Compound	Space group	Case	Functional	Share of the density of states projected onto magnetic ions at the poorer gap edge in dynamical mean-field theory (0 if there is no gap or a wide band sets it) [%]
LuVO3	Pnma	double counting: following, kelvin: 600	r2SCAN+DMFT at 600 K	84
monoclinic VS<sub>3</sub>	P2<sub>1</sub>/m, #11	double counting: following, kelvin: 600	r2SCAN+DMFT at 600 K	0.00
orthorhombic CaV<sub>2</sub>O<sub>5</sub>	Pmmn, #59	double counting: following, kelvin: 600	r2SCAN+DMFT at 600 K	84
cubic Ni<sub>2</sub>GeO<sub>4</sub>	Fd-3m, #227	double counting: following, kelvin: 600	r2SCAN+DMFT at 600 K	0.00
In2V2O7	C2/m	double counting: fixed, kelvin: 600	r2SCAN+DMFT at 600 K with a fixed double counting	0.00
cubic MnRh	Pm-3m, #221	double counting: fixed, kelvin: 600	PBEsol+DMFT at 600 K with a fixed double counting	0.00
Ni3(AsO4)2	Cmce	double counting: following, kelvin: 600	r2SCAN+DMFT at 600 K	0.00
trigonal CoAs<sub>2</sub>O<sub>6</sub>	P-31m, #162	double counting: following, kelvin: 600	r2SCAN+DMFT at 600 K	3